Calculated properties

Compound; System; Theory; Remark; Shortest bond from adsorbate Mo to surface Mo [Å]; Shortest bond from adsorbate C to surface Mo [Å]; Shortest bond from adsorbate H to surface Mo [Å]; Longest C-C bond length within the adsorbate [Å]; Longest Mo-C bond length within the adsorbate [Å]; Longest Mo-H bond length within the adsorbate [Å]
MoH2(EtCp)2 adsorbed on Mo(110) precovered with 9.1 NH per nm²; 1.75 nm² cell; rev-vdW-DF2; "the layer rearranges into a higher form than its reference, and a lower one may exist; an adsorbate's ring lies on the surface, and has nearly left its metal; the layer has a lower arrangement that the search missed"; 2.62; 2.22; 1.96; 1.53; 2.39; 1.90